First-principles data

reaction Ir(CH2CHCHCH2)(Cp)* → Ir(CH2CHCHCH2)* + (Cp)* on Ir(100) by harmonic transition-state theory on optB88-vdW//rev-vdW-DF2 (remark: the same calculation in rev-vdW-DF2 missed its lab check on barriers; no saddle was found on the path) => log10 of the forward rate constant in s⁻¹ (200 °C) 10.4, log10 of the forward rate constant in s⁻¹ (300 °C) 10.9, log10 of the forward rate constant in s⁻¹ (400 °C) 11.3, log10 of the backward rate constant in s⁻¹ (300 °C, per site at unit coverages) -26.3, log10 of the reaction probability per collision from the gas (300 °C) 0.0
the reaction RuCp2* → Ru(Cp)* + (Cp)* on Al/Ru-terminated RuAl(110) by harmonic transition-state theory on rev-vdW-DF2 (remark: this method missed its lab check on barriers; the path may rise further; only an estimate, as no saddle converged) => log10 of the forward rate constant in s⁻¹ (200 °C) -6.2, log10 of the forward rate constant in s⁻¹ (300 °C) -2.9, log10 of the forward rate constant in s⁻¹ (400 °C) -0.7, log10 of the backward rate constant in s⁻¹ (300 °C, per site at unit coverages) -20.2, log10 of the reaction probability per collision from the gas (300 °C) -11.9